1. gaseous MgH(NEtMe), name: (ethylmethylamido)hydridomagnesium: B2GP-PLYP-D3(BJ)//ωB97X-D3(BJ) (remark: not checked against measurements) IP_vert 7.44 eV, first adiabatic ionization energy 7.17 eV, EA (adiabatic) 0.15 eV, anion VDE 0.83 eV
2. α-cristobalite SiO2(101) with 4.9 NH2 per nm², etch step (*O)3Si(NH2) + HF(g) + NH3(g) → (*O)2SiF(NH2) + *OH + NH3(g) (HF breaking the Si-O back bond, with NH3 as the proton's relay), supercell cross-section 1.63 nm²: transition-state theory on HSE06-D3(BJ)//r²SCAN+rVV10 with a ωB97M-V cluster correction (remark: r2SCAN+rVV10 missed its lab check on barriers; the products lie above the transition state; the surface is metastable, as it has a lower form) log₁₀[k(25 °C)/s⁻¹] for reaction from the adsorbed complex -5.6, log₁₀[k(250 °C)/s⁻¹] for reaction from the adsorbed complex 1.7, log₁₀[k(600 °C)/s⁻¹] for reaction from the adsorbed complex 5.6
3. gas-phase dissociation Hacac → CH3C(CH)OH + CH3CO, parent molecule: acetylacetone (enol): CCSD(T)//ωB97X-D3(BJ) (remark: not checked against measurements) bond cleavage energy at 0 K 4.68 eV
4. amorphous InGaZnO4 (cooled at 270 K/ps), O atom (neighbours Zn at 1.99 Å (which has 4 O), Zn at 2.03 Å (4 O), Ga at 2.09 Å (5 O), In at 2.19 Å (6 O); 3.19 Å from the defect) at an O vacancy holding two H (charge 0; as two H on metals; the missing O was bonded to 1 In, 1 Ga and 2 Zn; nearest metals Ga at 1.9 Å, Zn at 2.1 Å, Zn at 3.1 Å, In at 3.3 Å and In at 3.4 Å): r2SCAN (remark: not checked against measurements; a learned potential made the glass; includes a lasting rearrangement of the glass; with the core hole its sign may differ) initial-state chemical shift of the O 1s binding energy from its mean in the defect-free film 0.49 eV, O 1s binding energy shift in the initial-state approximation, relative to the same atom without the defect 0.77 eV